First-principles data

Calculations on an interstitial Cl atom in cubic columbium (space group Im-3m) (P_HCl = P_H2 = 1 bar, solid solution only, compounds not considered) with r2SCAN meta-GGA (remark: not checked against measurements) yield a log₁₀ solubility of Cl (Cl/host atomic ratio) at 100 °C of -27.1, a log₁₀ solubility of Cl (Cl/host atomic ratio) at 400 °C of -17.2 and a log₁₀ solubility of Cl (Cl/host atomic ratio) at 800 °C of -12.5. With r2SCAN meta-GGA, we obtain for an interstitial Cl atom in hexagonal zirconium boride (space group P6/mmm) (in equilibrium with Cl2 at 1 bar, compound phases excluded) (remark: not checked against measurements) a log₁₀ solubility of Cl (Cl/host atomic ratio) at 100 °C of -154.6, a log₁₀ solubility of Cl (Cl/host atomic ratio) at 400 °C of -88.0 and a log₁₀ solubility of Cl (Cl/host atomic ratio) at 800 °C of -57.0. With PBEsol on rescaled r2SCAN geometries, we obtain for an interstitial Cl atom in tetragonal Nb4N3 (space group I4/mmm) (in equilibrium with Cl2 at 1 bar, compound phases excluded) (remark: not checked against measurements) a log₁₀ solubility of Cl (Cl/host atomic ratio) at 100 °C of -40.0, a log₁₀ solubility of Cl (Cl/host atomic ratio) at 400 °C of -24.6 and a log₁₀ solubility of Cl (Cl/host atomic ratio) at 800 °C of -17.5. With PBEsol on rescaled r2SCAN geometries, we obtain for an interstitial Cl atom in cubic trimolybdenum silicide (space group Pm-3n) (in equilibrium with Cl2 at 1 bar, compound phases excluded) (remark: not checked against measurements) a log₁₀ solubility of Cl (Cl/host atomic ratio) at 100 °C of -101.9, a log₁₀ solubility of Cl (Cl/host atomic ratio) at 400 °C of -58.5 and a log₁₀ solubility of Cl (Cl/host atomic ratio) at 800 °C of -38.3.